At the HSE level, a C dangling bond (backed by three C, a C on a Si site of the top layer) with added Br near the interface of SiO2 on the polar faces of 4H-SiC (model 4) (at a depth of 1.1 Å in 4H-SiC, measured from interface 1 between its Si face (0001) and SiO2) (remark: one site in one model; shallow levels aren't counted; a lower structure may be missing; its depth differs with its charge) shows a charge state stable throughout the bandgap of 4H-SiC of 0.00 e.